gaseous AlMe(OiPr), name: isopropoxo(methyl)aluminium by ωB97M-V//ωB97X-D3(BJ) => proportion of Al 3s character in the vertically ionised molecular orbital 36 %, proportion of Al 3p character in the vertically ionised molecular orbital 30 %, proportion of C 2p character in the vertically ionised molecular orbital 12 %, proportion of O 2p character in the vertically ionised molecular orbital 8 %, ionized-orbital character not attributable to occupied free-atom shells (vertical ionization) 7 %, r_rms of the orbital vacated on vertical ionisation 1.8 Å
subsurface interstitial H under the ferromagnetic Co(0001) surface, 2.1 H atoms/nm², most stable site 2.15 to 4.3 Å deep by r²SCAN+rVV10 on rescaled rev-vdW-DF2 geometries (remark: the same calculation in rev-vdW-DF2 missed its lab check on pure metals) => absorption energy of H relative to ½ H2(g) (negative = exothermic) 0.10 eV, energy difference ΔE with respect to H at the surface adsorption site 0.69 eV
dissociation of [Cu(C6H5N3)(H2O)2]⁺ into [Cu(C6H4N3)(H2O)], H2O and H⁺ in water, ligand, in any protonation state: benzotriazole by ωB97M-V/SMD//B3LYP-D4 with 12 explicit outer waters plus a DLPNO-CCSD(T) correction found without them (remark: the same calculation in ωB97M-V/SMD missed its lab check; the method's mean absolute error on like measurements is 1.9 log units) => acid dissociation exponent at 25 °C 2.4
freestanding (211)-oriented antipolar Pbca ZrO2 thin film with a thickness of 5 cation layers, indexed on a 10.1 × 5.3 × 5.1 Å cell, with 4 H2O taken up on each face per 91 Å² cell by r²SCAN+rVV10 (remark: not checked against measurements) => mean surface M–(μ_2-OH) distance 2.23 Å, mean QTAIM charge of surface OH with 2 nearest-neighbour cations -0.70 e, average bond length d_avg between surface H2O and its 1 coordinating cation 2.32 Å, net Bader charge averaged over surface H2O units each bonded to 1 metal ion 0.01 e
FSG (SiOF) with 7 at.% F (modeled as Si36F8O68), reaction Si-F + HCl → Si-Cl + HF of one molecule with one Si-F bond, at one 1.58 Å bond picked as typical, with the attacked Si bonded to F at 1.58, O at 1.60, O at 1.60 and O at 1.62 Å, and the leaving F to 1 Si, with the molecule beside it, before it reacts by r²SCAN+rVV10 (remark: the glass is a bond-switching model) => r(Si_attacked–F_leaving) 1.58 Å, d(Si–Cl) between the attacked atom and the Cl from the molecule 5.16 Å, Cl(molecule)–H(transferred) distance 1.29 Å, F(leaving)–H(transferred) distance 3.97 Å
gaseous WSF4, name: tetrafluorosulfidotungsten by ωB97M-V//ωB97X-D3(BJ) => cation energy change on optimisation from the neutral molecule's geometry -0.67 eV, ΔE_relax (anion, neutral geometry → anion geometry) -0.44 eV
5-atom Cu cluster on bare CoSi2(111), ending in a Si-Co-Si trilayer, lowest heaped or upright form by r²SCAN+rVV10 => shortest Cu-Cu bond length in the cluster 2.36 Å, distance to the nearest surface Si atom 2.36 Å, Q_Bader of the cluster 0.13 e, sum of the Hirshfeld spin moments of the cluster atoms 0.0 μB, cluster–support adhesion energy, E_adh (gas-phase cluster fixed in the adsorbed geometry as reference, positive for binding) 11.67 eV
He–Cr pair (neutral atoms, isolated), lowest electronic state found, relative to the separate atoms by scalar-relativistic Hartree-Fock (remark: not checked against measurements) => V(r = 1.2 Å) 6.081 eV, V(r = 1.3 Å) 4.050 eV, V(r = 1.4 Å) 2.753 eV, V(r = 1.5 Å) 1.924 eV, V(r = 1.6 Å) 1.390 eV, V(r = 1.8 Å) 0.803 eV
hydroxylated α-cristobalite SiO2(101) (single silanols, 4.9 OH/nm²), surface O atom (bonded to H and Si, and to Hf of the adsorbate; level with the adsorbate-free surface's top heavy atom) beside the adsorbed product of the step O-HfCl3* + iPrOH → O-HfCl2(OiPr)* + HCl (earlier: HfCl4 binds at O-H and loses Cl as HCl), coverage 0.61 per nm² by r²SCAN ΔSCF on r²SCAN+rVV10 geometries (remark: its lab check passed, but had no case like this; the product may have lower forms) => O 1s core ionization energy (relative to the vacuum level of the surface with no adsorbate, calibrated using one experimental peak) 539.24 eV, O 1s core-level shift with respect to the substrate line 1.27 eV, initial-state term of ΔEB(O 1s) relative to the substrate line 1.09 eV, O 1s core-level shift from the substrate line (final-state part only) 0.18 eV
a-In–Ga–Zn–O with cation ratio In:Ga:Zn = 2:3:1, In atom (bonded to 6 O; 3.75 Å from the defect) at interstitial H (charge +1; as a hydroxyl; nearest metals Ga at 2.4 Å, Zn at 2.8 Å, In at 2.8 Å, In at 3.4 Å and In at 3.5 Å) by LAK on r²SCAN geometries (remark: such values missed their lab check, which had only other elements; a learned potential made the glass) => C_Q(¹¹⁵In) -306 MHz
dimerized Si(100)-(2×1) slab bearing one OH per dimer along one side of the row and one H per dimer along the other, reaction Si-H* + Ru(EtCp)2 → Si-Ru(EtCp)* + EtCpH (Ru(EtCp)2 = bis(ethylcyclopentadienyl)ruthenium) at a full inhibitor layer of (dimethylamino)trimethylsilane (bound by SiMe3(NMe2) + H* → SiC3H9* + C2H7N; 3.4 per nm²), 1.18 nm² cell by HSE06-D3(BJ)//r²SCAN+rVV10 (remark: not checked against measurements; crowded by its periodic images; from a constrained structure, not a true saddle) => barrier height measured from the adsorbed state 7.76 eV
NH3 adsorbed on Ir(111) already carrying 7.8 F adatoms per square nanometre, 1.03 nm² cell by rev-vdW-DF2 => net Bader charge of the adsorbate 0.39 e, adsorption-induced work function change -0.65 eV, highest-frequency harmonic mode of the adsorbate 3282 1/cm
intermediate of the gas-phase silylation Pt(CH3)2(cod) + Si2H6 → Pt(SiH3)(CH3)(cod) + SiH3CH3, singlet, whose only reacting bonds are the old Pt-C and the new Pt-Si; cod: 1,5-cyclooctadiene by ωB97M-V//ωB97X-D3(BJ) (remark: not checked against measurements) => 298 K enthalpy referenced to the isolated reactants -49.9 kJ mol⁻¹
pseudomorphic Al0.25Ga0.75As on GaAs(001), model's 8 As atoms bonded to three Ga and one Al in the GaAs in a stack by PBEsol on HSE06 geometries (remark: atoms' shifts narrowly missed their lab check; one small model of the interface; the alloy is an ordered stand-in) => average initial-state arsenic 3d core-level binding energy shift with respect to the mean line position within the GaAs -0.10 eV, lower end of the range of initial-state As 3d binding energy shifts from the average line inside the GaAs -0.10 eV, highest initial-state As 3d binding-energy shift ΔEB, measured from the mean peak position inside the GaAs -0.10 eV
excess Al atom in non-crystalline Al2SiO5, mean over cells' lowest sites by PBEsol on r²SCAN geometries (remark: not checked against measurements; a learned potential made the glass; a charge between them is left out, as it didn't stay on the guest) => (+/3+) defect level above the top of the valence band 2.29 eV
cubic Cu (#225), interstitial oxygen atom paired with a substitutional phosphorus atom on the copper site, 108-site supercell by RPBE on rescaled r²SCAN geometries (remark: not checked against measurements) => binding energy (most stable structure identified, positive for attraction and negative for repulsion) 0.555 eV
a-InGaZnO_x (In:Ga:Zn = 5:1:3) by r²SCAN (remark: a learned potential made the glass) => P(CN = 3) for O 29 %, P(CN = 4) for O 69 %, P(CN = 5) for O 1 %
WAlB MAB phase, r2SCAN structure, axes c < a < b by r²SCAN + Boltzmann transport with a constant mean free path (remark: not checked against measurements) => transverse orbital magnetoresistance ratio averaged over three axes for field times mean free path of 100 T nm 2.7 %, transverse orbital magnetoresistance ratio averaged over three axes for field times mean free path of 1000 T nm 71 %, longitudinal orbital MR ratio [ρ(B) − ρ(0)]/ρ(0) at Bℓ = 100 T nm, three-axis mean 1.3 %, longitudinal orbital MR ratio [ρ(B) − ρ(0)]/ρ(0) at Bℓ = 1000 T nm, three-axis mean 23 %
trigonal Ta2N (#162), interstitial Co atom (Co_{i}) by r²SCAN => partial charge on cobalt from Bader analysis -1.21 e, Co site moment, m(Co) 0.0 μB, Ω_rel 10.7 Å^3, closest Co-Ta contact 2.30 Å, closest Co-N contact 2.57 Å
monolayer H-MoTe2 on a polar monolayer of α-In2Se3-type Ga2S3, 1×1 on 1×1 cells, the polar layer strained to fit, the polar layer's dipole away from H-MoTe2, which lies on its sixfold side by rev-vdW-DF2 with spin-orbit coupling (remark: not checked against measurements) => calculated energy band gap 0.17 eV
elementary step CCHNCC* + * → CCHNC* + C* on Ni(111) by harmonic transition-state theory on optB88-vdW//rev-vdW-DF2 (remark: the same calculation in rev-vdW-DF2 missed its lab check on barriers) => base-10 logarithm of the forward reaction rate constant in s⁻¹ at 200 °C -1.6, base-10 logarithm of the forward reaction rate constant in s⁻¹ at 300 °C 0.9, base-10 logarithm of the forward reaction rate constant in s⁻¹ at 400 °C 2.7, log10 of the reverse rate coefficient in s⁻¹ per surface site at 300 °C, for unit coverages of the reacting species 4.1
surface decomposition of SiH3F* to SiH3* + F* on the Si termination of TiSi2(111) in the C54 phase by r²SCAN+rVV10//rev-vdW-DF2 (remark: the same calculation in rev-vdW-DF2 missed its lab check; the saddle has no imaginary mode on a rigid slab) => intrinsic activation energy of the surface step, from the adsorbed reactant 0.59 eV, ETS relative to the gas-phase reactant 0.09 eV
reaction CF3(g) + e⁻ → CF2(g) + F⁻(g) by CCSD(T)//ωB97X-D3(BJ) (remark: not checked against measurements) => thermodynamic threshold energy at 0 K 0.20 eV
gas-phase reaction Si(SiMe3)4 → Si(SiMe3)3 + SiMe3 by PBE0-D3(BJ) => DH_298 (bond dissociation enthalpy) 316.0 kJ mol⁻¹, ΔS(298 K, 1 bar) for the reaction 224 J/(mol K)